Ba4Ta2O9 (P63/m), (10-10) surface, ending in 2 Ba (out of Ba2Ta2) over 2 O, O, O, 2 Ta (out of Ba2Ta2) and 2 O / r²SCAN / out-of-plane displacement of outer barium atoms (positive away from the slab centre): -0.24 Å
L12-ordered PtFe3(111), PtFe3 termination above PtFe3 / r²SCAN / out-of-plane displacement of outer iron atoms (positive away from the slab centre): -0.01 Å / out-of-plane displacement of outer platinum atoms (positive away from the slab centre): -0.05 Å
Sr3Nb2O8 (R-3m), (0001) surface, ending in Sr over 3 O / r²SCAN / out-of-plane displacement of outer strontium atoms (positive away from the slab centre): -0.21 Å
SmSbTe (P4/nmm), (101) surface, ending in Te over Sb / r2SCAN+rVV10 / out-of-plane displacement of outer tellurium atoms (positive away from the slab centre): 0.09 Å
Ca3AsN (Pm-3m), (210) surface, ending in half a plane of CaAs over Ca2N / r²SCAN / out-of-plane displacement of outer calcium atoms (positive away from the slab centre): -0.42 Å / out-of-plane displacement of outer arsenic atoms (positive away from the slab centre): -0.42 Å
Ir3Ge(110) (I4/mcm), half a plane of Ir2Ge2 termination above Ir / r²SCAN / out-of-plane displacement of outer iridium atoms (positive away from the slab centre): -0.28 Å / out-of-plane displacement of outer germanium atoms (positive away from the slab centre): -0.21 Å
ZnCd2O3(010) (Imm2), Cd termination above O / r²SCAN / out-of-plane displacement of outer cadmium atoms (positive away from the slab centre): -0.22 Å
CuLaBaS3(100) (Pnma), Ba termination above S, LaS, Cu and S / r²SCAN / out-of-plane displacement of outer barium atoms (positive away from the slab centre): -0.51 Å